Task: estimate the r2SCAN+rVV10 result for the reaction SiH4(g) + H* → SiH3* + H2(g) (exchange with a surface group; the molecule's Si atom gives one of its own H atoms to the leaving group, and takes the surface's) at a surface Si atom at a step's edge on H-passivated Si(001)-(2×1) with nonrebonded SB step edges (4.73 nm² surface cell) (remark: not checked against measurements).
Answer: adsorption energy of the reactant before it reacts (negative values mean binding) -0.18 eV, reaction energy ΔE, separated reactants → separated products -0.01 eV, E(adsorbed products) − E(separated reactants), before desorption -0.04 eV and product desorption energy 0.03 eV

Q: What does r2SCAN+rVV10 give for the etch step (*O)3SiF + PF3(g) → (*O)2SiF2 + *OPF2 (PF3 breaking the Si-O back bond) on α-cristobalite SiO2 cut along the (101) plane and hydroxylated to 4.9 Q³ Si–OH groups per nm² (1.63 nm² surface cell) (remark: not checked against measurements)?
A: The ΔE_ads prior to reaction (< 0 when bound) is -0.31 eV and the reaction energy ΔEr (product relative to isolated reactants) is 0.40 eV.

Q: What does RPBE//r2SCAN+rVV10 give for the etch step (*Si)2(*SiH)GeH + H2O(g) → (*Si)(*SiH)GeH(OH) + *SiH (H2O breaking the Ge-Si back bond) on Si0.5Ge0.5(100)-(2×1), with one H on each dimer atom (at a site where one Ge atom starts bonded to H at 1.54, Si at 2.40, Si at 2.41, Si at 2.44 Å, 1.22 nm² cell) (remark: not checked against measurements; one random arrangement of the alloy)?
A: The ΔE_ads before reaction (negative if bound) is 0.12 eV and the ΔE from the separated reactants to the product is 0.99 eV.